compound & space group & functional & remark & E_vac − E_VBM (DD-RSH-CAM) [eV] & E_vac − E_CBM (DD-RSH-CAM) [eV] \\
\hline
BaC2O2N4·3H2O (100) & #14 & DD-RSH-CAM, as a correction to r²SCAN+rVV10 & about 0.7 eV more on a face of like energy & 8.00 & -0.12 \\
cadmium cyanamide (01-12) & #166 & DD-RSH-CAM, as a correction to r²SCAN+rVV10 & - & 6.27 & 1.64 \\
MgAl2GeN4 (010) & #31 & DD-RSH-CAM, as a correction to r²SCAN+rVV10 & about 0.4 eV less on a face of like energy & 6.80 & 1.13 \\
zirconium trisulfide (001) & #11 & DD-RSH-CAM, as a correction to r²SCAN+rVV10 & - & 6.75 & 4.48 \\